DFT results

Y2ZnRuO6 (P21/m, monoclinic) was studied in HSE06, where its formation enthalpy equals -2.48 eV/atom.
Within r²SCAN, YSc2Ge (P21/c, monoclinic) (remark: the magnetic order is undecided) is found to have a largest atomic magnetic moment of 0.36 μB, a volume magnetization μ0M of 0.16 T, an absolute spin polarisation at the Fermi level of 35 % and a lowest energy among non-FM spin configurations, referenced to FM of 1 meV per magnetic atom.
Within r²SCAN+rVV10, SnSb2Se3S (Pmc21) is found to have a formation energy with respect to competing phases of 13 meV per atom.
Ni6GeSi (P4/mmm) was studied in r²SCAN (remark: the magnetic order is undecided), where its largest atomic magnetic moment equals 0.05 μB, its volume magnetization μ0M equals 0.03 T, its absolute spin polarisation at the Fermi level equals 34 % and its lowest energy among non-FM spin configurations, referenced to FM equals 0.0 meV per magnetic atom.